## YNiB2 (Amm2)
DFT-HSE06 results
polycrystalline shear wave velocity: 3.375 km s⁻¹
Debye temperature (elastic): 471.3 K

## Rb2KCu3Cl6 (C2/m)
DFT-PBEsol results
polycrystalline shear wave velocity: 0.763 km s⁻¹
Debye temperature (elastic): 76.87 K

## CsKAgF5 (Pmmm)
DFT (LDA) results
polycrystalline shear wave velocity: 1.588 km s⁻¹
Debye temperature (elastic): 202.7 K

## CdHg2ZnTe4 (Amm2)
DFT (LDA) results
polycrystalline shear wave velocity: 1.531 km s⁻¹
Debye temperature (elastic): 161.2 K

## Li2ZnBr2Cl2 (Cmm2)
DFT-PBEsol results
polycrystalline shear wave velocity: 1.489 km s⁻¹
Debye temperature (elastic): 170.9 K

## Si3N2O3 (Cmcm)
DFT-HSE06 results
remark: doubtful: it relaxed to a cell whose proportions differ from the given one's by over 8%
polycrystalline shear wave velocity: 5.853 km s⁻¹
Debye temperature (elastic): 930.6 K

## MgHgZnTe3 (Cm)
DFT-PBEsol results
polycrystalline shear wave velocity: 1.618 km s⁻¹
Debye temperature (elastic): 170.7 K

## Ge4RuP4 (P1)
DFT-PBEsol results
polycrystalline shear wave velocity: 3.816 km s⁻¹
Debye temperature (elastic): 480.7 K